compound  space group  case  functional  remark  overall reaction energy per atom removed [eV]
bulk MnCl2  R-3m  etch reaction MnCl2(s) + iPrOH(g) → MnCl(OiPr)(g) + HCl(g)  HSE06-D3(BJ)//r2SCAN+rVV10  only r2SCAN+rVV10 has a lab check's verdict  3.28